DFT results

tetragonal B1 Ni2 [I4/mcm, no. 140], (101) face, 6.5 Å film / GGA-PBE / mean distance to the nearest neighbour 2.026 Å / distance between the film's outermost nuclei 5.246 Å / shortest distance between two atoms 1.960 Å
cubic ordered HgTe₀.₇₅S₀.₂₅ [P4̄3m, no. 215] / PBEsol+D3(BJ) / volume 30.9 Å³/atom
tetragonal Ba2 Nb1 O6 Ti1 [P4/mmm, no. 123], Sr_Ba, 1 in 6 / GGA-PBEsol / density of states within about 0.4 eV of the Fermi level 0.205 states/eV per atom
rhombohedral SbI₃ [R3̄, no. 148], ultrathin sheet, 2 layers / HSE06 hybrid DFT / ionization potential 6.54 eV
Ge3Sn [P-3m1], (10-10) surface, 14.4 Å film, hydrogen-capped / HSE06 hybrid DFT / ionization potential 4.58 eV
monoclinic Al5 Co1 [P2/m, no. 10], (001) face, 6.5 Å film / GGA-PBEsol / surface energy 1.09 J/m2
orthorhombic Co2 Ge1 Pt1 Si2 Ti3 [Amm2, no. 38] / PET-OMat-S (machine-learned potential) / transverse speed of sound in a polycrystal 3.259 km/s / elastic Debye temperature 449.7 K
monoclinic ordered Hf₀.₅Ti₀.₅O₂ [P2₁, no. 4], (001) face, 15.1 Å film / MS2 / electron affinity 1.60 eV
AlTaO4 [C2/m], (001) surface, 6.2 Å film / r2SCAN meta-GGA (remark: doubtful: it includes the strain energy of another functional's geometry) / surface energy 0.97 J/m2
Al2 Mg1, (0001) slab, about 7 Å thick ({111} on the underlying cubic axes), with Cd for the outermost Al / GGA-PBEsol (remark: doubtful) / density of states within about 0.2 eV of the Fermi level 0.353 states/eV per atom
SnSO4 [Pnma], sheet, 2 layers / HSE06@PBE / calculated band gap 5.03 eV
orthorhombic Ba2 Hf2 O9 Sr1 Ti1 [Cmmm, no. 65] / GGA-PBE / electron effective mass 0.82 m_e
tetragonal WO₃ [P4/nmm, no. 129] / GGA-PBEsol / lattice constant a 5.338 Å / lattice constant c 3.914 Å [experiment: a = 5.25, c = 3.915 Å (tetragonal, above 700 °C)]
SrPdPtAs2 [Cmme], Ag substituting for Pt, 1 in 6 / GGA-PBE (remark: doubtful: it includes the strain energy of another functional's geometry) / substitution energy 1.05 eV
rhombohedral Al2 C1 S1 [R3m, no. 160], (112̄0) face, 6.9 Å film / HSE06 hybrid DFT / calculated smallest direct gap 1.967 eV
Pb2PF [R-3m] / rSCAN / density of states within about 0.4 eV of the Fermi level 0.042 states/eV per atom